Computed values

| Formula | Space group | Case | Functional | Remark | Result |
|---|---|---|---|---|---|
| Mn2Ge | #194 | (11-20) face | r²SCAN | - | work function 4.27 eV |
| CuRb3O2 | #14 | - | TASK | - | theoretical excess of the least direct gap over the band gap in TASK 0.01 eV |
| Zr3C2N | P-3m1 | - | LDA | - | shear modulus 190 GPa; Young's modulus 457 GPa |
| Sc2Cu2Sr3O5S2 | #139 | - | r²SCAN | no self-trapped carrier was found | hole self-trapping energy 0.00 eV |
| MoHfN2 | #194 | - | HSE | - | net magnetic moment 0.25 μB/atom |
| InO (indium(II) oxide) | #139 | - | the study of doping limits (r²SCAN, against HSE06's band edges) | - | n-type doping limit below the conduction-band bottom -1.48 eV; p-type doping limit above the valence-band top 0.68 eV; lower doping limit -1.48 eV |
| HgSc16Ge7Se32 | P-43m | (100) surface | r²SCAN | may be polar | surface energy 0.53 J/m2 |
| Mn3Cu2O8 | #12 | - | r²SCAN+U | - | shear modulus 75 GPa; Young's modulus 195 GPa |
| SnZn3Cs2P4 | #72 | - | r²SCAN | - | bulk modulus 34 GPa |
| Ti4ZnGe7 | I-4m2 | - | LDA | - | density 7.02 g/cm³; energy above competing phases 1 meV/atom; states at Fermi level 0.37 per eV per atom |
| ZrMnGe | Pnma | - | r²SCAN+rVV10 | - | volume 16.9 Å³/atom |
| AsSe2 | #5 | (20-3) face | r²SCAN+D4 | - | surface energy 0.46 J/m2 |